When Ti_Hf in HfNiCuIn (space group F-43m) (substitution level 1/8) is calculated with HSE06, the density of states within about 0.4 eV of the Fermi energy is 0.274 states/eV per atom.

We ran vdW-DF-cx on neutral V_Ag (site 5 of 7) in Ag14GaSn (space group Amm2) (32 atoms per supercell) and found that its density of states within about 0.4 eV of the Fermi energy is 0.301 states/eV per atom.

When neutral V_Pt (next to 3 Au, 6 Cu and 3 Pt) in Pt3Au2Cu4 (space group C2/m) (36 atoms per supercell) is calculated with r²SCAN, the density of states within about 0.4 eV of the Fermi energy is 0.424 states/eV per atom.

We ran r²SCAN on Pt_Ni in NiFe (space group P6_3/mmc) (substitution level 1/18) and found that its density of states within about 0.4 eV of the Fermi energy is 0.905 states/eV per atom, its spin polarisation in the vicinity of the Fermi level is -67.25 % and its maximum atom-resolved spin moment is 2.918 Bohr magnetons.

We ran r²SCAN on Te substituting for Se (6-fold site) in Ba3MgY3Se8 (space group R-3m) (1 in 16) and found that its density of states within about 0.4 eV of the Fermi energy is 0.216 states/eV per atom.

We ran HSE06 on Pd8CuGe2 (space group Immm) and found that its density of states within about 0.4 eV of the Fermi energy is 0.301 states/eV per atom.

We ran HSE12 on Re substituting for Pt in Pt2Si (space group I4/mmm) (1 in 16) and found that its density of states within about 0.4 eV of the Fermi energy is 0.139 states/eV per atom.

We ran BLYP on Ir substituting for Al in FeAl (space group Pm-3m) (1 in 16) and found that its density of states within about 0.4 eV of the Fermi energy is 1.122 states/eV per atom, its spin polarisation in the vicinity of the Fermi level is -46.54 %, its total spin magnetic moment of the cell is 10.18 Bohr magnetons and its maximum atom-resolved spin moment is 0.732 Bohr magnetons.

When neutral v_Ir in V7Ir (space group I4/mmm) (32 atoms per supercell) is calculated with PBEsol, the density of states within about 0.4 eV of the Fermi energy is 1.125 states/eV per atom.

When neutral V_Ta in TaNi (space group P4/mmm) (32 atoms per supercell) is calculated with HSE06, the density of states within about 0.4 eV of the Fermi energy is 0.719 states/eV per atom.

We ran HSE03 on a neutral Te vacancy (5-fold site) in YTe2 (space group P4/nmm) (24-atom cell) and found that its density of states within about 0.4 eV of the Fermi energy is 0.327 states/eV per atom.

When HfNbV2O8 (space group Cm) is calculated with r²SCAN+rVV10, the density of states within about 0.4 eV of the Fermi energy is 0.089 states/eV per atom, the spin polarisation in the vicinity of the Fermi level is 99.52 % and the maximum atom-resolved spin moment is 1.298 Bohr magnetons.

When Ti substituting for V in VCo3 (space group Pm-3m) (1 in 8) is calculated with vdW-DF-C09, the density of states within about 0.4 eV of the Fermi energy is 1.068 states/eV per atom.

We ran r²SCAN+rVV10 on RuIr3 (space group Pm-3m) and found that its density of states within about 0.4 eV of the Fermi energy is 0.855 states/eV per atom.

When BaPd8P2 (space group C2/m) is calculated with r²SCAN, the density of states within about 0.4 eV of the Fermi energy is 0.409 states/eV per atom.

We ran PBEsol on neutral V_Ta (next to 8 Ta) in Ta10Nb3 (space group P-1) (26 atoms per supercell) and found that its density of states within about 0.4 eV of the Fermi energy is 1.254 states/eV per atom.

When RuAg2Zn5 (space group Fmmm) is calculated with rVV10 (remark: doubtful), the density of states within about 0.4 eV of the Fermi energy is 0.368 states/eV per atom.

When Ba4As (space group I4/m) is calculated with PBEsol, the density of states within about 0.4 eV of the Fermi energy is 1.074 states/eV per atom.

We ran PBEsol on Si_Ge in LaYGeSe (space group R3m) (substitution level 1/7) (remark: doubtful: the average over energy may be far from the value at the Fermi level itself, and can even change the other way) and found that its density of states within about 0.4 eV of the Fermi energy is 0.361 states/eV per atom.

We ran LDA on V2CrPd (space group Ama2) and found that its density of states within about 0.4 eV of the Fermi energy is 1.420 states/eV per atom and its maximum atom-resolved spin moment is 0.000 Bohr magnetons.

We ran HSEsol+SOC on Sc4Pd4SnPb (space group P4/m) and found that its density of states within about 0.4 eV of the Fermi energy is 0.384 states/eV per atom and its mixing enthalpy with respect to P4/mbm Sc2Pd2Sn and P4/mbm Sc2Pd2Pb is -0.951 meV atom⁻¹.

We ran HSE06 on Sr2Zn3Al (space group P-6m2) and found that its density of states within about 0.4 eV of the Fermi energy is 0.510 states/eV per atom.

When neutral v_V in Tl2VF6 (space group Fm-3m) (36 atoms per supercell) is calculated with HSE06, the density of states within about 0.4 eV of the Fermi energy is 0.253 states/eV per atom, the spin polarisation in the vicinity of the Fermi level is -39.25 %, the total spin magnetic moment of the cell is 1 Bohr magnetons and the maximum atom-resolved spin moment is 0.052 Bohr magnetons.

When Hf3NbCo2 (space group P4/mmm) is calculated with PBEsol, the density of states within about 0.4 eV of the Fermi energy is 0.924 states/eV per atom.